Calculated properties

V3CrO8 [Cmmm] by PBEsol -> volume 9.6 Å³/atom
HfSi5C6 [R3] by GFN1-xTB (tight binding) -> volume 12.0 Å³/atom
Cs₃KAg₂Sb₂ [#6], +3% equibiaxial strain in (001) by revPBE -> calculated smallest direct gap 1.140 eV
MoSeTe, sheet, +1.2% biaxial strain in its plane by GLLB-SC -> calculated band gap 1.51 eV
BiAlO₃ [#140] by r²SCAN -> lattice constant a 5.301 Å, lattice constant c 7.616 Å, density 8.811 g/cm³, mean distance to the nearest neighbour 2.013 Å [lab value: BiAlO3 (perovskite, R3c): density 8.201 g/cm³ (from unit-cell volume)]
HfGeTi₂O₈ [#25], +0.75% shear deformation between [010] and [001] by PBE+D3(BJ) -> hole mass (harmonic mean over directions) 2.344 m_e, energy relative to the unstrained cell 0.050 meV/atom, shear stress 0.145 GPa
cubic strontium titanium oxide [#221], +2% strain along the [110] axis, no transverse cell relaxation by PBEsol -> lowest optical phonon at the zone centre (negative if imaginary) -148.2 cm⁻¹, mean electronic relative permittivity 6.420 [lab value: unstrained SrTiO3 (Pm-3m): electronic permittivity 6.2 (from n squared)]
Mg4SSeTe2 [P3m1] by mBJ -> electron effective mass 0.31 m_e
WPBr [P-6m2] by vdW-DF-cx -> calculated band gap 0.00 eV
Y₉Sc₂InN₁₂ [#12], +1% [001] uniaxial strain by PBE -> calculated band gap 0.52 eV
L10 PtZn by MS2 -> density of states within about 0.2 eV of the Fermi level 0.226 states/eV per atom, mean Fermi velocity 11.41 10⁵ m/s
TiHfCN [#160], +3% [0001] uniaxial strain by PET-OMAD-S (machine-learned potential) -> energy relative to the unstrained cell 10.87 meV/atom, uniaxial stress, positive in tension 10.90 GPa